First-principles data

HfTiAu₂ in P4mm by OFR2 => density of states within about 0.2 eV of the Fermi level 0.508 states/eV per atom, mean Fermi velocity 4.435 10⁵ m/s
CrB₃ in R3̄m, in the unit cell of ReB₃ by hybrid DFT (HSE06) (remark: doubtful: the average over energy may be far from the value at the Fermi level itself, and can even change the other way) => density of states within about 0.2 eV of the Fermi level 0.120 states/eV per atom
AgAl₃ in P4/nmm by WC (remark: doubtful: the k-mesh, or the interpolation on it, may be too coarse) => density of states within about 0.2 eV of the Fermi level 0.312 states/eV per atom
W₂C (tungsten semicarbide) in Pnnm by hybrid DFT (HSE06) => density of states within about 0.2 eV of the Fermi level 0.389 states/eV per atom